## As7Ca2Ni12 in P-6, #174
r2SCAN meta-GGA results
atomic volume: 14 Å³ per atom